Computed values

| formula | case | theory | remark | relative energy of substitutional Au, referenced to the most stable Au state there [eV] | energy of the Au–vacancy pair on the Cu lattice sites above the Au ground-state configuration there [eV] | excess energy of interstitial or interstitialcy Au over the most favorable Au state there [eV] |
|---|---|---|---|---|---|---|
| gold diffusion along the coincidence-site-lattice interface between copper (111) and titanium-terminated TiN(111) | coincidence-site match of 4:3 surface cells, θ = 30°, TiN strain -2.4%, -2.4% | DFT (r2SCAN) | this method missed its lab check; an idealized interface | 0.00 | 0.70 | 1.03 |